First-principles data

Crystal; Space group; Case; Method; Result
KNa₂ScI₆; #146; neutral V_I (site 2 of 2), 30-atom supercell; HISS; "calculated largest spacing between adjacent energy levels near the Fermi level 2.600 eV; calculated E_gap (HOMO-LUMO) 0.947 eV; total magnetic moment per cell 1 μ_B; highest spin moment of any atom 0.822 μ_B"
AgAuS₂; #14; Se_S (3-fold site), Se doping level: 3.12%; HSE06 hybrid DFT; "calculated largest spacing between adjacent energy levels near the Fermi level 1.127 eV; calculated E_gap (HOMO-LUMO) 1.127 eV"